Simulation summary

With ωB97M-V//ωB97X-D3(BJ), we obtain for the gas-phase ion-pair formation e⁻ + ZnCl(NEt2) → ZnCl⁻ + NEt2⁺ (rearranged) + e⁻ (remark: not checked against measurements) a thermochemical threshold energy at 0 K of 5.90 eV.

Calculations on a surface Si atom (bonded to 3 Si, and to C of the adsorbate; 0.3 Å below the adsorbate-free surface's top heavy atom) beside reacted Si(OEt)4 (split into C6H15O3Si (on Si) and C2H5O (on Si)) on bare Si(100) slab with p(2×2) dimer buckling (areal coverage of 0.85 per square nanometer) with r2SCAN on r2SCAN+rVV10 geometries (remark: other products may be lower) yield a Bader charge of Si (ground state) of 0.57 e and a Bader charge of Si (with the core hole, counting its charge) of -0.76 e.

With r2SCAN on HSE06 geometries, we obtain for Al replacing Sn in tetragonal rutile stannic oxide (charge +1, spin 1, about C1 symmetry, nucleus: Sn with 6 O at 2.02 to 2.24 Å, 2.24 Å from the atom with the most spin) a net spin on the atom (in its Voronoi cell) of -0.007 electrons.

With r2SCAN on r2SCAN+rVV10 geometries, we obtain for the adsorbed product of the step O-H* + HfCp(NMe2)3 → O-Hf(C5H5)(NMe2)2* + HNMe2 on (101)-oriented α-cristobalite SiO2 with a single-silanol surface concentration of 4.9 × 10¹⁴ cm⁻² (areal coverage of 0.61 per square nanometer) (remark: the product may have lower forms) a shift of the vacuum level by the adsorbate (relative to the adsorbate-free surface) of -0.63 eV.

With r2SCAN+rVV10, we obtain for a single Cu adatom on Ta(110) with Sn in a quarter of its top layer (remark: the added element's arrangement is assumed) an energy change on exchange with a surface atom of 0.110 eV.

Calculations on the reaction N-H* + SiMe2(NMe2)2 → N-SiMe2(NMe2)* + HNMe2 (SiMe2(NMe2)2 = bis(dimethylamino)dimethylsilane) on AlN(0001) with 0.75 ML NH2 + 0.25 ML NH3 on the surface Al atoms (surface cell area 1.00 nm²) with r2SCAN+rVV10 (remark: the polar slab has an unscreened field) yield a Bader charge of the reacting Si atom at the transition state of 2.94 e.

Calculations on substitutional Si complexed with substitutional Sn in diamond-cubic germanium (at the measured lattice, charge 0, C3v symmetry, local vibrational mode: the highest of 2, 2-fold degenerate) with RPBE yield a harmonic wavenumber (64-site cell, one k-point) of 398 cm-1.

With r2SCAN, we obtain for an unsupported Ø 1.09 nm nanowire with [111] axial orientation, made of cubic Al1 Pt1 (space group P213) (longitudinal transport at 300 K, one 54-atom Al27Pt27 unit per period, from projections onto atom-centered spheres) (remark: partly reconstructed from the ideal cut; the k-mesh may miscount a channel) a share of the ballistic conductance (on the undercoordinated atoms) of 80.0 %.

With PBEsol on r2SCAN+rVV10 geometries, we obtain for a self-standing CeO2(111) film of 5 cationic layers derived from the bulk Fm-3m fluorite structure (surface loading of 3 H2O for every 51 Å² of each face) (remark: the same calculation in r2SCAN+rVV10 missed its lab check) a surface energy (mean of both faces, relative to the crystal and free H2O at 0 K) of 0.2 J/m² and an energy change from the bare film (per H2O taken up, negative if favorable) of -0.683 eV.

With HSE06, we obtain for an As vacancy in zinc-blende gallium(III) arsenide (charge +2, spin 1/2, about C3v symmetry, nucleus: As with 4 Ga at 2.45 to 2.46 Å, 6.02 Å from the atom with the most spin, mean of 3 alike) (remark: this charge is never the stable one; the isotropic part lacks core polarization; in a test radical the isotropic part was over 25% off the all-electron value) an isotropic ⁷⁵As hyperfine coupling a of 9.22 MHz and an axial ⁷⁵As hyperfine coupling b (A∥ = a + 2b) of 2.76 MHz.

With RPBE on rescaled r2SCAN geometries, we obtain for one Br atom captured by the Al monovacancy in cubic nickel monoaluminide (space group Pm-3m) (Br neighboring 8 Ni and 6 Al, vacancy creation included, reference states: Br2(g) for added Br, elemental aluminum for removed Al) (remark: not checked against measurements) a solution energy (without zero-point energy) of 4.27 eV and a solution energy (with zero-point energy from r2SCAN) of 4.28 eV.

With rev-vdW-DF2, we obtain for the reaction SiHF* → SiH* + F* on Ni/Si-terminated NiSi(111) (remark: not checked against measurements) a reaction energy (each species adsorbed separately) of -0.88 eV.

With HSE06 on r2SCAN+rVV10 geometries, we obtain for tetragonal (P42/nmc) HfO2 with N on 9.38% of the anion sites and compensating vacancies on 4.69% of the O sites (stress-free, Hf32O55N6 cell) (remark: not checked against measurements) a calculated band gap (counting any defect levels) of 4.8 eV.

Calculations on an interstitial C atom in beta-trisilicon tetranitride (overall spin moment 1 μB when the defect charge is +3, 0 μB when it is +2, metastable arrangement when it is +2) with DD-r2SCAN (remark: such values missed their lab check) yield a relaxation energy (charge +3, from the geometry of charge +2) of 1.70 eV, a Huang Rhys factor (charge +3, from the geometry of charge +2) of 23, an effective phonon energy (charge +3, along the +3/+2 configuration coordinate) of 68 meV, a relaxation energy (charge +2, from the geometry of charge +3) of 1.68 eV, a Huang Rhys factor (charge +2, from the geometry of charge +3) of 20 and an effective phonon energy (charge +2, along the +3/+2 configuration coordinate) of 80 meV.

With CCSD(T)//ωB97X-D3(BJ), we obtain for the gas-phase dissociative ionization e⁻ + ZrF2(NMe2) → ZrF(NMe2) + F⁺ + 2 e⁻ (remark: not checked against measurements; a ground state's spin is unsure) a thermochemical threshold energy at 0 K of 24.41 eV.

Calculations on iodine loss from adsorbed SiF2I (SiF2I* → SiF2* + I*) on the Si/Ti-terminated C54-TiSi2(131) slab with bulk axes a < b < c with rev-vdW-DF2 yield a Si-I distance in the transition state (breaking bond) of 3.27 Å, a magnitude of the transition state's imaginary frequency (rigid slab) of 57 cm-1, a net Bader charge on the adsorbate in the transition state of -0.83 e and a zero-point correction to the forward barrier of -0.01 eV.